According to ωB97M-V//r²SCAN+rVV10, the reaction Cu(PMe3)* + PMe3(g) → Cu(PMe3)2* at a top Cu atom (originally bonded to 3 Cl) on CuCl(110) (1.60 nm² cell) (remark: not checked against measurements; a state may be metastable; the whole slab distorted, so it may not be the real surface) has a ΔE of ligand uptake of -1.10 eV. At the PBEsol + non-self-consistent spin-orbit coupling on rescaled r²SCAN geometries level, an unsupported (100) film with a thickness of 1.42 nm, made of Mo3Al (Pm-3n) (11 atomic layers, both faces Al/Mo-terminated, 300 K, current along the less conductive in-plane <100> axis) (remark: not checked against measurements) shows a ballistic conductance per width G/W at -0.2 eV relative to the Fermi level of 9.30 G₀/nm, a ballistic conductance per width G/W at -0.1 eV relative to the Fermi level of 9.98 G₀/nm, a ballistic conductance per width G/W at +0.1 eV relative to the Fermi level of 10.2 G₀/nm and a ballistic conductance per width G/W at +0.2 eV relative to the Fermi level of 11.3 G₀/nm. At the PBEsol on rescaled r²SCAN geometries level, an unsupported (10-10) film with a thickness of 1.68 nm, made of Pd2Si (P-62m) (21 atomic layers, both faces Pd-terminated and cut 0.34 Å above the next Si layer) (remark: this method missed its lab check on elements' work functions) shows a work function of 4.76 eV. According to HISS, an As dangling bond (backed by one As, one Ga and one In) with Se in place of the As near the interface of Al2O3 on As-terminated In0.5Ga0.5As(001) (0.9 Å into the In0.5Ga0.5As from interface 1, the upper As-terminated (001) face of In0.5Ga0.5As against Al2O3) (remark: one site in one model; shallow levels aren't counted; includes a wider rearrangement of the stack) has a most stable defect charge state with the Fermi energy at the valence-band maximum of In0.5Ga0.5As of 0.00 e and a lowest-energy charge state with the Fermi level at the In0.5Ga0.5As CBM of -2 e.